PET-OMat-S (machine-learned potential) run on ordered Sr₀.₅Ca₀.₅Ag (space group Amm2) finished: V/N = 29.8 A^3/atom
PBEsol run on MgMoNi2C (space group P4/mmm), on the lattice of MgFeNi2C finished: magnetic moment per atom = 0.20 Bohr magnetons per atom
PBEsol run on AlGa₂N₃ (space group P31m) finished: lowest optical phonon frequency at Γ (imaginary shown as negative) = 156.1 cm^-1, average κL at 300 K = 118.0 W/(m K), in-plane (⊥ c) lattice thermal conductivity at 300 K = 120.6 W/(m K), c-axis phonon thermal conductivity κph at T = 300 K = 112.9 W/(m K), κl,avg (300 K, no isotope scattering) = 125.7 W/(m K)
PBEsol run on GaIr₂Mn (space group P4/mmm) finished: electronic DOS in a window of about ±0.2 eV centered on the Fermi energy = 0.449 states/eV per atom, near-EF spin polarization = 96.27 %, largest atomic spin magnetic moment = 3.417 Bohr magnetons